{"formula": "amorphous InGaZnO4", "case": "Ga atom (neighbours O at 1.79, 1.85, 1.86 and 1.89 Å; nearest metal Zn at 2.83 Å; 3.77 Å from the defect) at interstitial H (charge +1; as a hydroxyl; nearest metals Ga at 2.4 Å, Zn at 2.4 Å, Zn at 2.5 Å, Zn at 2.8 Å and Ga at 2.9 Å)", "xc": "LAK on r2SCAN geometries", "remark": "such values missed their lab check; a learned potential made the glass", "⁷¹Ga QCC (C_Q) [MHz]": -16.5, "electric field gradient asymmetry parameter": 0.38}
{"formula": "amorphous In-Ga-Zn oxide (In:Ga:Zn = 1:3:2)", "case": "Ga atom (bonded to 5 O at 1.87 to 2.09 Å), defect-free, quenched sample 4", "xc": "DFT-r2SCAN", "remark": "such values missed their lab check; a learned potential made the glass", "⁷¹Ga QCC (C_Q) [MHz]": -12.9, "electric field gradient asymmetry parameter": 0.37}
{"formula": "Ga2O3 with an amorphous structure", "case": "Ga atom (bonded to 4 O; 2.25 Å from the defect) at interstitial H (charge -1; as H on metal; nearest metals Ga at 1.5 Å, Ga at 2.3 Å, Ga at 3.0 Å, Ga at 3.4 Å and Ga at 3.5 Å)", "xc": "DFT-r2SCAN", "remark": "such values missed their lab check; a learned potential made the glass; usually not the lowest form at this charge; includes a lasting rearrangement of the glass", "⁷¹Ga QCC (C_Q) [MHz]": 17.1, "electric field gradient asymmetry parameter": 0.10}